Compound	Symmetry	System	Method	Density of states within about 0.4 eV of the Fermi level [states/eV per atom]
Hf2Te3	R-3	P substituting for Te, 1 in 18	hybrid DFT (HSE06)	0.351